First-principles data

hexagonal Cu$_6$WTi$_2$ (P6/mmm, no. 191) | EAM (force field) | lowest zone-center optical phonon frequency (negative if imaginary) -46.17 cm⁻¹
LuMoO4Br (P-1), -1.6% uniaxial strain along [001] | PET-OMAD-S (machine-learned potential) | lowest zone-center optical phonon frequency (negative if imaginary) 53.86 cm⁻¹
tetragonal ordered Ga$_{0.25}$Al$_{0.75}$Bi (P-4m2, no. 115) | r2SCAN meta-GGA | lowest zone-center optical phonon frequency (negative if imaginary) 38.39 cm⁻¹ | average lattice thermal conductivity at 300 K 18.78 W m-1 K-1 | basal-plane (⊥ c) lattice thermal conductivity at T = 300 K 19.46 W m-1 K-1 | κ$_{ph}$ ∥ c at 300 K 17.44 W m-1 K-1 | lattice thermal conductivity (κ$_{xx}$ + κ$_{yy}$ + κ$_{zz}$)/3 at 300 K with one isotope per element 18.82 W m-1 K-1
tetragonal CdBeSi$_2$P$_4$ (I-4, no. 82) | r2SCAN meta-GGA | lowest zone-center optical phonon frequency (negative if imaginary) 108.6 cm⁻¹ | average lattice thermal conductivity at 300 K 20.09 W m-1 K-1 | basal-plane (⊥ c) lattice thermal conductivity at T = 300 K 20.28 W m-1 K-1 | κ$_{ph}$ ∥ c at 300 K 19.70 W m-1 K-1 | lattice thermal conductivity (κ$_{xx}$ + κ$_{yy}$ + κ$_{zz}$)/3 at 300 K with one isotope per element 21.07 W m-1 K-1
cubic Y$_3$MgC (Pm-3m, no. 221), ε_[110] = +2%, uniaxial | SevenNet-0 (machine-learned potential) | lowest zone-center optical phonon frequency (negative if imaginary) 95.21 cm⁻¹
scheelite WCaO$_4$ | PET-OMat-S (machine-learned potential) | lowest zone-center optical phonon frequency (negative if imaginary) 69.39 cm⁻¹
tetragonal GaAg$_2$Sc (P4/mmm, no. 123) | HSE06 hybrid DFT | lowest zone-center optical phonon frequency (negative if imaginary) 82.02 cm⁻¹
tetragonal GdOF (P4/nmm, no. 129) | HSE06 hybrid DFT | lowest zone-center optical phonon frequency (negative if imaginary) 87.05 cm⁻¹